Computed values

| Formula | Symmetry | Case | Method | Remark | ¹⁷O A-tensor eigenvalue of smallest magnitude [MHz] | ¹⁷O principal hyperfine coupling constant (middle by magnitude) [MHz] | Oxygen-17 hyperfine interaction tensor eigenvalue farthest from zero [MHz] | A_iso^core(¹⁷O) [MHz] |
|---|---|---|---|---|---|---|---|---|
| beta-gallia | C2/m, #12 | Re_Ga, charge +1, spin 3/2, on the Ga site with 6 O at a mean 2.00 Å, about Cs symmetry, nucleus: O with 2 Ga at 1.86 to 1.98 Å and 1 Re at 2.00 Å, 2.0 Å from the atom with the most spin, mean of 2 alike | hybrid DFT (HSE06) | - | -1.28 | 4.34 | -8.35 | 3.21 |
| baddeleyite (zirconium oxide) | - | Ag_Zr, charge +2, spin 1/2, about C1 symmetry, nucleus: O with 1 Ag at 2.06 Å and 3 Zr at 2.19 to 2.38 Å, 2.72 Å from the atom with the most spin | hybrid DFT (HSE06) | a lower, rearranged state exists | 1.12 | -1.73 | -17.2 | 5.55 |
| monoclinic hafnium dioxide | - | nearest-neighbor Sn_Hf–Ta_Hf pair, charge 0, spin 1/2, about C1 symmetry, nucleus: O with 2 Hf at 2.02 to 2.10 Å and 1 Sn at 2.08 Å, 2.08 Å from the atom with the most spin | hybrid DFT (HSE06) | this charge is never the stable one | -58.3 | -58.6 | -86.6 | 6.76 |
| alpha-aluminium oxide | - | nearest-neighbor Zn_Al–Zr_Al pair, charge +1, spin 1/2, about C1 symmetry, nucleus: O with 4 Al at 1.88 to 2.04 Å, 2.42 Å from the atom with the most spin | hybrid DFT (HSE06) | - | 4.77 | 4.92 | -92.8 | 27.2 |
| hafnium zirconate (HfZrO₄) | Pc, #7 | nearest-neighbor Mg_Hf–Hᵢ pair, polar orthorhombic phase, Hf and Zr in alternate (001) planes, charge 0, spin 1/2, about C1 symmetry, nucleus: O with 1 Mg at 2.10 Å, 1 Hf at 2.27 Å and 1 Zr at 2.27 Å, with the most spin | hybrid DFT (HSE06) | this charge is never the stable one | 78.2 | 79.7 | -298 | 107 |
| disilicon dinitride oxide (Si₂N₂O) | Cmc2₁, #36 | nearest-neighbor B_Si–F_O pair, charge -1, spin 1/2, about C1 symmetry, nucleus: O with 2 Si at 1.61 to 1.63 Å, 4.08 Å from the atom with the most spin | hybrid DFT (HSE06) | this charge is never the stable one | -11.2 | -11.3 | -13.2 | 0.20 |
| rutile germanium oxide | - | nearest-neighbor Al_Ge–Al_Ge pair, charge 0, spin 1, about Cs symmetry, nucleus: O with 1 Al at 1.98 Å and 2 Ge at 1.98 to 2.04 Å, 2.86 Å from the atom with the most spin | hybrid DFT (HSE06) | - | 34.4 | 35.7 | -152 | 53.4 |
| wurtzite zinc(II) oxide | - | nearest-neighbor Ag_Zn–N_O pair, charge -1, spin 1/2, about C3v symmetry, nucleus: O with 4 Zn at 1.95 to 2.02 Å, 3.08 Å from the atom with the most spin, mean of 3 alike | hybrid DFT (HSE06) | - | -7.49 | -7.57 | -16.5 | 2.22 |
| hafnium orthosilicate (HfSiO₄) | I4₁/amd, #141 | Ni_Hf, charge -1, spin 3/2, about Cs symmetry, nucleus: O with 1 Si at 1.62 Å, 1 Hf at 2.10 Å and 1 Ni at 2.13 Å, 2.13 Å from the atom with the most spin, mean of 2 alike | hybrid DFT (HSE06) | - | -8.07 | -8.60 | -38.0 | 7.63 |
| α-quartz silicon dioxide | P3₂21, #154 | nearest-neighbor Hf_Si–S_O pair, charge +1, spin 1/2, about C1 symmetry, nucleus: O with 2 Si at 1.60 to 1.62 Å, 3.05 Å from the atom with the most spin, the higher in isotropic coupling's size of 2 such | hybrid DFT (HSE06) | - | -0.04 | -0.16 | -6.56 | 1.56 |
| cubic yttrium(III) oxide | Ia3̄, #206 | nearest-neighbor Hf_Y–N_O pair, charge +1, spin 1/2, on the Y site with 6 O at a mean 2.28 Å, about C1 symmetry, nucleus: O with 1 Hf at 2.11 Å and 3 Y at 2.36 to 2.38 Å, 2.77 Å from the atom with the most spin | hybrid DFT (HSE06) | - | -9.63 | -9.76 | -34.7 | 6.84 |